Calculated properties

compound & symmetry & system & theory & lattice thermal conductivity along c at 300 K by the Boltzmann equation in PBEsol [W/(m K)] \\
\hline
orthorhombic Li$_4$MgWN$_4$ & #59 & temperature: 300 & DFT-PBEsol & 7.34 \\